{"compound": "In2MgGeN4", "space_group": "I-42m", "system": "point defect Ag_i", "method": "r2SCAN", "change in total magnetization of the cell upon insertion of one Ag atom [Bohr magnetons]": 0.00}